According to DFT (r2SCAN), an Ir-for-Si substitution in 4H-carborundum (4H, hexagonal Si site, charge state +1) has an off-centre shift of iridium relative to the lattice site of 0.02 angstrom.